DFT results

| crystal | symmetry | system | experiment | theory | remark | calculated energy band gap [eV] |
|---|---|---|---|---|---|---|
| Ga₂As₂Se₃Te₃ | P2/m | uniaxial strain ∥ [010]: +0.5% | - | r2SCAN+SOC | - | 0.00 |
| K2NaLaF6 | I4/m | - | - | DFT-HSE06 | - | 8.27 |
| CaMnF₆ | Fm3̄m | - | - | DD-r2SCANH | - | 8.55 |
| AgCNSe | Pnnm | - | - | DFT-HSE06 | - | 3.11 |
| In₄N₂PSb | Amm2 | - | - | DFT-HSE06 | - | 0.00 |
| MnCuSn | Pnma | - | - | PBEsol+DMFT | - | 0.00 |
| ZnIn₂ | Fm3̄m | - | - | DFT-HSE06 | - | 0.00 |
| TaW₂S₂Se₄ | P3m1 | - | - | DFT-r2SCAN | - | 0.00 |
| Fe7Ni3 | C2/m | -1% uniaxial strain along [001] | - | HISS | - | 0.00 |
| CsIBr | Cm | Cm order with 25% unlike pairs | - | DFT-PBEsol | - | 1.54 |
| HgZn₃STe₃ | R3m | - | - | PBE0-1/3 | - | 1.71 |
| KBaMo₆Se₆ | P6̄ | in the unit cell of KBaMo₆Te₆ | - | DFT-HSE06 | - | 0.00 |
| InGa₅P₆ | Pmm2 | applied [100]–[010] shear of +1.5% | - | HSE06@PBE | doubtful: the k-points may have missed a band edge, or a crossing of bands | 2.12 |
| stannite copper zinc germanium selenide | I4̄2m | +1% biaxial strain parallel to (100) | unstrained Cu2ZnGeSe4 (phase not stated): band gap 1.63 eV (direct) | CAM-B3LYP | - | 3.35 |
| Hf₄CN | I4₁md | - | - | DFT-HSE06 | - | 0.00 |
| WTiSi2C4 | P3m1 | P3m1 order with 40% unlike pairs | - | rSCAN | - | 0.00 |
| Rh8Co | I4/mmm | at 8 GPa | - | LDA (VWN) | - | 0.00 |
| Re₆IrCo | P4/mmm | - | - | DFT-r2SCAN | - | 0.00 |
| SiGeS4 | I-4 | - | - | DFT-HSE06 | - | 3.71 |
| Ta2WMoCo8 | P3m1 | - | - | DFT-r2SCAN | - | 0.00 |
| BaSrRhSn | R3m | - | - | LAK | - | 0.00 |
| InGa3P2Sb2 | Cmm2 | - | - | DFT-HSE06 | - | 0.53 |
| Be₂BO₃H | R3̄c | -3% biaxial strain parallel to (0001) | - | HSEsol | - | 7.69 |
| Ba₂Mg₂Sb₃ | C2/m | uniaxial strain ∥ [001]: -0.5% | - | DFT-HSE06 | - | 0.76 |